DFT results

HfZr2STe5 in #8, sheet, number of layers: 2
functional: TM
D(E) averaged from about 0.2 eV below to about 0.2 eV above E_F: 0.222 states/eV per atom

LaAu2Ag2 in #139, (100) surface plane, 4.0 Å thick film
functional: DFT-LDA
D(E) averaged from about 0.2 eV below to about 0.2 eV above E_F: 0.828 states/eV per atom

YTi2Ir2 in #139, (100) surface plane, 6.3 Å thick film
functional: MVS
D(E) averaged from about 0.2 eV below to about 0.2 eV above E_F: 1.057 states/eV per atom

Mn2Fe5Co in #107, (100) surface plane, 7.9 Å thick film
functional: DFT (PBEsol)
D(E) averaged from about 0.2 eV below to about 0.2 eV above E_F: 1.174 states/eV per atom
spin polarization P close to the Fermi level: 11.06 %
maximum site-projected spin moment: 2.686 μB